First-principles data

1. interstitial C near the SiO₂/4H-SiC interfaces on both polar faces (model 3), depth 1.5 Å in 4H-SiC, interface 1, (0001) Si-face 4H-SiC against SiO₂, 2 C + 1 Si coordinated (charge +2), 1 C + 3 Si coordinated (charge -2): DFT-HSE06 (remark: one site in one model; its depth differs with its charge; this method missed its lab check) C-13 Fermi-contact coupling constant of the atom with the highest spin density, charge state -1 101.9 MHz